First-principles data

Calculations on Ti<sub>2</sub>SnO<sub>6</sub> (space group Pbcn, no. 60) with r2SCAN meta-GGA yield a net magnetic moment of 0.00 μB/atom.
With r2SCAN meta-GGA, we obtain for Ag2CdGeTeS3 (space group Pmn21) a net magnetic moment of 0.00 μB/atom.